DFT results

Task: estimate the rev-vdW-DF2 result for the (001) surface of Li2O (P42/mnm) (18.4 Å film).
Answer: CBM depth below vacuum 2.07 eV

Q: What does r2SCAN+D3(BJ) give for the (11$\bar{2}$0) face of Ca$_2$Zn$_2$SiGe (P$\bar{6}$m2) (4.2 Å thick)?
A: The CBM depth below vacuum is 3.15 eV.

Task: estimate the HISS result for the (100) surface of Ba2OHI (C2/m) (18.2 Å film).
Answer: CBM depth below vacuum 1.26 eV

Q: What does DFT-HSE06 give for the (010) face of calcium zinc oxide Ca$_2$ZnO$_3$ (Immm) (14.0 Å thick)?
A: The CBM depth below vacuum is 1.21 eV.

Task: estimate the DFT-HSE06 result for a two-dimensional crystal of titanium tin selenide TiSn$_4$Se$_{10}$.
Answer: CBM depth below vacuum 5.53 eV

Q: What does DFT-PBEsol give for a two-dimensional crystal of Hf$_2$S$_3$Se?
A: The CBM depth below vacuum is 5.27 eV.

Q: What does r2SCAN+rVV10 give for a sheet of ZrSnTe4 (Cmc21) (2 layers)?
A: The CBM depth below vacuum is 4.11 eV.

Task: estimate the HSE06+D3 result for a two-dimensional crystal of Sb$_6$Se$_2$Te$_7$ (Cm) (1-layer slab) (remark: doubtful).
Answer: CBM depth below vacuum 4.14 eV

Q: What does DFT-HSE06 give for the (001) face of alpha-AgVO$_3$ (7.9 Å thick)?
A: The CBM depth below vacuum is 4.45 eV.

Q: What does HISS+SOC give for a sheet of TlHCl2 (P21/m) (3 layers)?
A: The CBM depth below vacuum is 3.45 eV.

Q: What does r2SCAN+rVV10 give for a two-dimensional crystal of Hf$_5$S$_7$Se$_3$?
A: The CBM depth below vacuum is 5.01 eV.

Q: What does DFT-HSE06 give for the (110) surface of Ga2AsBi (I-42d) (14.9 Å film)?
A: The CBM depth below vacuum is 3.90 eV.

Task: estimate the DFT-PBEsol result for the (100) face of magnesium mercury sulfide MgHgS$_2$ (Pna2$_1$) (3.5 Å thick).
Answer: CBM depth below vacuum 3.73 eV

Q: What does DFT-r2SCAN give for the (100) face of melilite-type Ba$_2$CuGe$_2$O$_7$ (4.2 Å thick)?
A: The CBM depth below vacuum is 3.48 eV.

Q: What does DFT-PBEsol give for the (010) face of Ga$_3$AlN$_2$As$_2$ (Cm) (7.1 Å thick)?
A: The CBM depth below vacuum is 4.22 eV.

Task: estimate the rVV10 result for a sheet of HfZrS4 (C2/m) (2 layers).
Answer: CBM depth below vacuum 5.39 eV

Task: estimate the HSEsol result for the (010) face of PbCd$_3$Se$_2$Te$_2$ (Amm2) (15.1 Å thick).
Answer: CBM depth below vacuum 3.61 eV

Task: estimate the rVV10 result for a two-dimensional crystal of Re$_2$SeTe$_3$ (P$\bar{1}$) (number of layers: 2).
Answer: CBM depth below vacuum 4.10 eV

Q: What does DFT-r2SCAN give for the (100) face of vanadium bismuth oxide VBiO$_3$ (Pnma) (11.2 Å thick)?
A: The CBM depth below vacuum is 3.62 eV.

Task: estimate the DFT-HSE06 result for the (11$\bar{2}$0) face of InGa$_2$BAs$_4$ (R3m) (3.9 Å thick).
Answer: CBM depth below vacuum 3.46 eV

Q: What does N12-SX give for the (010) surface of Hg2Zn3Se3Te2 (Cm) (8.5 Å film)?
A: The CBM depth below vacuum is 3.66 eV.

Q: What does DFT-HSE06 give for the (010) face of barium silver telluride BaAg$_2$Te$_2$ (Pnma) (6.9 Å thick)?
A: The CBM depth below vacuum is 2.89 eV.

Q: What does DFT (LDA) give for the (001) face of monoclinic Na$_3$ScF$_6$ (16.2 Å thick)?
A: The CBM depth below vacuum is 1.53 eV.

Q: What does DFT-r2SCAN give for the (11-20) surface of CsIF6 (R-3) (16.2 Å film)?
A: The CBM depth below vacuum is 3.09 eV.

Q: What does HLE16 give for the (11-20) surface of Rb2LiAlF6 (P-3m1) (11.7 Å film)?
A: The CBM depth below vacuum is 1.82 eV.

Q: What does HISS give for the (001) face of lithium copper titanium sulfide Li$_2$Cu$_2$TiS$_4$ (I$\bar{4}$2m) (22.5 Å thick)?
A: The CBM depth below vacuum is 1.72 eV.

Q: What does DFT-HSE06 give for the (101) face of tin germanide SnGe$_2$ (I4$_1$/amd) (d$_{slab}$ = 8.2 Å, hydrogen termination)?
A: The CBM depth below vacuum is 3.85 eV.

Task: estimate the SG4 result for the (100) surface of Rb2AgBiCl6 (I4/m) (7.3 Å film).
Answer: CBM depth below vacuum 3.25 eV

Q: What does DFT-HSE06 give for the (10$\bar{1}$1) face of Eu$_2$O$_2$S (P$\bar{3}$m1) (11.9 Å thick) (remark: doubtful)?
A: The CBM depth below vacuum is 1.65 eV.

Q: What does DFT-r2SCAN give for the (100) face of rubidium strontium antimonide RbSrSb (P4/nmm) (8.4 Å thick)?
A: The CBM depth below vacuum is 2.37 eV.

Task: estimate the SCAN+rVV10 result for a two-dimensional crystal of tungsten molybdenum sulfide WMoS$_4$.
Answer: CBM depth below vacuum 4.22 eV

Q: What does DFT-PBEsol give for a (010) film of Rb2AgNbS4 (about 14 Å thick, with O for the outermost S)?
A: The CBM depth below vacuum is 2.31 eV.